- barytocalcite Ba0.5Ca0.5CO3(010) surface, 5.2 Å film: MACE-MPA-0 (machine-learned potential) surface energy γ 0.83 J m-2